Computed values

r2SCAN+rVV10 gives Y- and Ta-codoped o-Hf0.5Zr0.5O2 (Pca2₁), Y at 6.25% and Ta at 6.25% of the cation sublattice ((001) film, εxx = εyy = +2%, single SQS cell (Hf14Zr14Y2Ta2O64)) an average bond distance of Zr to its bonded neighbors of 2.157 Å.